Simulation summary

r²SCAN molecular dynamics run on pristine Si(100) in the p(2×2) buckled-dimer reconstruction after an uptake of 5.1 HCl nm⁻², recoil ejection of SiHCl from the surface, kick along the outward normal to the group SiHCl as a whole, which has 2 Si-Si bonds to the surface and whose Si lies 1.93 Å below the highest atom, 1.18 nm² cell at 0 K, one trajectory after a recoil of 6.046 eV finished: SiHCl kinetic energy perpendicular to the surface at 13.68 fs = 5.06 eV, SiHCl kinetic energy perpendicular to the surface at 26.87 fs = 3.48 eV, SiHCl kinetic energy perpendicular to the surface at 44.47 fs = 1.76 eV, SiHCl kinetic energy perpendicular to the surface at 75.27 fs = 0.39 eV, SiHCl kinetic energy perpendicular to the surface at 138.68 fs = 0.16 eV, SiHCl kinetic energy perpendicular to the surface at 217.17 fs = 0.15 eV